Simulation summary

crystal & case & theory & remark & stable charge with the Fermi level at the VBM of 4H-SiC [e] & stable charge with the Fermi level at the CBM of 4H-SiC [e] \\
\hline
Si vacancy close to the SiO2/4H-SiC interface, SiO2 covering both polar faces of the 4H-SiC & interface 2: SiO2 on C-face 4H-SiC(000-1), depth in SiC: 1.3 Å, nearest neighbors of site: 4 C & HISS & one site in one model; shallow levels aren't counted; the defect moves or rebonds away from this site & 2 & -1 \\